Calculated properties

Compound & Symmetry & Theory & Formation energy from the elements [eV/atom] & expt. \\
\hline
Sn₆Se₅Te & P3̄m1, #164 & MS2 & -0.39 & - \\
AlB2-type hafnium diboride & P6/mmm, #191 & PBEsol & -1.10 & formation enthalpy -80 kcal/mol (298 K) \\